the ordered Sr$_{0.8}$Ca$_{0.2}$O (310) surface [I4/m] was studied in r2SCAN, where its surface energy equals 0.64 J/m².